{"compound": "amorphous InGaZnO4 (cooled at 270 K/ps)", "system": "In atom (neighbours O at 2.06, 2.10, 2.12, 2.14 and 2.21 Å; nearest metal Ga at 3.08 Å; 5.08 Å from the defect) at an O vacancy (charge +1; the missing O was bonded to 1 In, 1 Ga and 2 Zn; nearest metals Ga at 1.7 Å, In at 2.4 Å, Zn at 2.4 Å, Zn at 2.9 Å and Zn at 3.4 Å)", "method": "HSE06 on r2SCAN geometries", "remark": "a learned potential made the glass; the structure isn't a minimum in HSE06; this form is never the stable one in HSE06", "net s spin on the atom (in its PAW sphere) [electrons]": 0.002, "net p spin on the atom (in its PAW sphere) [electrons]": 0.001, "net d spin on the atom (in its PAW sphere) [electrons]": 0.001}